Calculated properties

Pt₇Cu₂ (space group No. 162)
functional: r²SCAN
E_f: -0.10 eV atom⁻¹

Hf₂MnCo₃ (space group No. 166)
functional: r²SCAN
E_f: -0.29 eV atom⁻¹

BaCuTiS₃ (space group No. 63)
functional: r²SCAN
E_f: -1.59 eV atom⁻¹

CdIn2I2Br2 (space group C2/m)
functional: r²SCAN+rVV10
E_f: -0.70 eV atom⁻¹